First-principles data

DFT-HSE06 run on HfWGeSi3 (P4mm, No. 99) finished: calculated bandgap energy = 0.00 eV
MS-PBEl run on LaCuAl3 (Fmm2, No. 42) finished: volume per atom = 19.6 Å³ per atom
DFT-r2SCAN run on Sr2PdCuP2 (P-6m2) finished: enthalpy of formation = -1.05 eV per atom
PET-OMAD-S (machine-learned potential) run on Ca2GeSe3 (P-3m1, No. 164) (remark: without LO-TO splitting) finished: highest optical phonon frequency at Γ = 250 cm⁻¹